{"formula": "ordered Y4Ge2.5Sn0.5", "sg": "No. 82", "case": "neutral germanium-site vacancy (V_{Ge}) (site 1 of 2), relative to the pure elements, supercell of 28 atoms", "xc": "r2SCAN+SOC", "remark": "doubtful: it includes the strain energy of another functional's geometry", "formation energy [eV]": 3.45}